Calculated properties

L12 ScGa3 was studied in r2SCAN, where its resistivity ρ at 300 K equals 12.6 micro-ohm cm.

Within r2SCAN, LiIr (R3m, No. 160) is found to have a resistivity ρ at 300 K of 9.9 micro-ohm cm.